DFT results

## unimolecular decomposition of SiCl₂BrI(g) to SiClBrI(g) and Cl(g)
B2GP-PLYP-D3(BJ)//ωB97X-D3(BJ) results
remark: not checked against measurements
energy required to break the bond at T = 0 K: 4.40 eV

## unimolecular decomposition of As(O)H₂(g) to AsH₂(g) and O(g)
ωB97M-V//ωB97X-D3(BJ) results
remark: not checked against measurements
energy required to break the bond at T = 0 K: 3.26 eV

## unimolecular decomposition of CHFBrI(g) to CHFBr(g) and I(g)
r²SCAN-D4//ωB97X-D3(BJ) results
remark: not checked against measurements
energy required to break the bond at T = 0 K: 1.96 eV

## unimolecular decomposition of WFCl₂(g) to WCl₂(g) and F(g)
CCSD(T)//ωB97X-D3(BJ) results
remark: not checked against measurements; a ground state's spin is unsure
energy required to break the bond at T = 0 K: 5.68 eV

## the gas-phase dissociation CF3CHFCHF2 → CF3CHFCHF + F, parent molecule: 1,1,1,2,3,3-hexafluoropropane
B2GP-PLYP-D3(BJ)//ωB97X-D3(BJ) results
remark: not checked against measurements
energy required to break the bond at T = 0 K: 4.88 eV

## vapor-phase FeCl(CO)₄ splitting into neutral FeCl(CO)₃ and CO fragments
r²SCAN-D4//ωB97X-D3(BJ) results
remark: not checked against measurements; a ground state's spin is unsure
energy required to break the bond at T = 0 K: 1.29 eV

## gas-phase dissociation GeMe2Cl → GeMe2 + Cl
ωB97M-V//ωB97X-D3(BJ) results
remark: not checked against measurements; a structure keeps a stray imaginary mode
energy required to break the bond at T = 0 K: 3.10 eV

## gas-phase dissociation dmamp → (CH3)2NCH2C(O)CH3 + CH3, parent molecule: 1-dimethylamino-2-methyl-2-propoxyl radical
ωB97M-V//ωB97X-D3(BJ) results
remark: not checked against measurements
energy required to break the bond at T = 0 K: 0.18 eV

## vapor-phase PtO(OH)₂ splitting into neutral PtO(OH) and OH fragments
PBE0-D3(BJ)//ωB97X-D3(BJ) results
remark: not checked against measurements
energy required to break the bond at T = 0 K: 2.21 eV

## gas-phase dissociation SiH2(OEt) → SiH(OEt) + H
r²SCAN-D4//ωB97X-D3(BJ) results
remark: not checked against measurements
energy required to break the bond at T = 0 K: 2.55 eV

## unimolecular decomposition of AsClBr(g) to AsCl(g) and Br(g)
ωB97M-V//ωB97X-D3(BJ) results
remark: not checked against measurements
energy required to break the bond at T = 0 K: 2.54 eV

## vapor-phase CoCl(OH) splitting into neutral CoCl and OH fragments
ωB97M-V//ωB97X-D3(BJ) results
remark: not checked against measurements; unsure, as CCSD(T) disagrees
energy required to break the bond at T = 0 K: 4.04 eV

## vapor-phase Ni(OH)₂ splitting into neutral Ni(OH) and OH fragments
r²SCAN-D4//ωB97X-D3(BJ) results
remark: not checked against measurements
energy required to break the bond at T = 0 K: 4.22 eV

## gas-phase dissociation Ir(MeCp)(CO) → Ir(CO) + MeCp
B2GP-PLYP-D3(BJ)//ωB97X-D3(BJ) results
remark: not checked against measurements; a ground state's spin is unsure
energy required to break the bond at T = 0 K: 3.27 eV

## the gas-phase dissociation CoOF2 → CoOF + F
PBE0-D3(BJ)//ωB97X-D3(BJ) results
remark: not checked against measurements
energy required to break the bond at T = 0 K: 2.59 eV

## gas-phase dissociation SiCl3(dmae) → SiCl3 + dmae, dmae: 2-dimethylaminoethoxo
PBE0-D3(BJ)//ωB97X-D3(BJ) results
remark: not checked against measurements
energy required to break the bond at T = 0 K: 4.70 eV

## gas-phase dissociation Rh(chd) → Rh + chd, chd: 1,3-cyclohexadiene
r²SCAN-D4//ωB97X-D3(BJ) results
remark: not checked against measurements; a ground state's spin is unsure; an atom's spin-orbit lowering may be too small
energy required to break the bond at T = 0 K: 2.19 eV

## gas-phase dissociation nBuNH2 → CH3CH2CH2CHNH2 + H, parent molecule: butylamine
CCSD(T)//ωB97X-D3(BJ) results
remark: not checked against measurements
energy required to break the bond at T = 0 K: 3.92 eV

## gas-phase dissociation SiMeCl3 → SiCl3 + CH3
ωB97M-V//ωB97X-D3(BJ) results
remark: not checked against measurements
energy required to break the bond at T = 0 K: 4.08 eV

## the gas-phase dissociation InMe2(OAc) → InMe(OAc) + CH3
PBE0-D3(BJ)//ωB97X-D3(BJ) results
remark: not checked against measurements
energy required to break the bond at T = 0 K: 2.68 eV

## gas-phase dissociation HfCp2 → HfCp + Cp
r²SCAN-D4//ωB97X-D3(BJ) results
remark: not checked against measurements; a ground state's spin is unsure
energy required to break the bond at T = 0 K: 4.65 eV

## gas-phase dissociation Hf(MeCp)2Me → Hf(MeCp)2 + CH3
r²SCAN-D4//ωB97X-D3(BJ) results
remark: not checked against measurements; a ground state's spin is unsure
energy required to break the bond at T = 0 K: 3.06 eV

## the gas-phase dissociation Co(NH2)2 → Co(NH2) + NH2
r²SCAN-D4//ωB97X-D3(BJ) results
remark: not checked against measurements
energy required to break the bond at T = 0 K: 3.45 eV

## the gas-phase dissociation RuF(NH2) → Ru(NH2) + F
ωB97M-V//ωB97X-D3(BJ) results
remark: not checked against measurements
energy required to break the bond at T = 0 K: 4.94 eV

## gas-phase dissociation TaCl3(OtBu) → TaCl2(OtBu) + Cl
r²SCAN-D4//ωB97X-D3(BJ) results
remark: not checked against measurements
energy required to break the bond at T = 0 K: 4.43 eV

## the gas-phase dissociation Ti(OEt) → Ti + OEt
CCSD(T)//ωB97X-D3(BJ) results
remark: not checked against measurements; a ground state's spin is unsure; a structure keeps a stray imaginary mode
energy required to break the bond at T = 0 K: 3.90 eV

## the gas-phase dissociation NH2OH → H2NO + H, parent molecule: hydroxylamine
r²SCAN-D4//ωB97X-D3(BJ) results
remark: not checked against measurements
energy required to break the bond at T = 0 K: 2.94 eV

## the gas-phase dissociation GeOBr2 → GeOBr + Br
B2GP-PLYP-D3(BJ)//ωB97X-D3(BJ) results
remark: not checked against measurements
energy required to break the bond at T = 0 K: 2.93 eV

## dissociation of gaseous BaF into Ba and F atoms
r²SCAN-D4//ωB97X-D3(BJ) results
remark: not checked against measurements
energy required to break the bond at T = 0 K: 6.36 eV

## unimolecular decomposition of IrO₂I₂(g) to IrO₂I(g) and I(g)
ωB97M-V//ωB97X-D3(BJ) results
remark: not checked against measurements
energy required to break the bond at T = 0 K: 0.42 eV

## unimolecular decomposition of GaH₂Cl(g) to GaHCl(g) and H(g)
PBE0-D3(BJ)//ωB97X-D3(BJ) results
remark: not checked against measurements
energy required to break the bond at T = 0 K: 3.17 eV

## the gas-phase dissociation SCl → S + Cl
ωB97M-V//ωB97X-D3(BJ) results
remark: not checked against measurements
energy required to break the bond at T = 0 K: 3.01 eV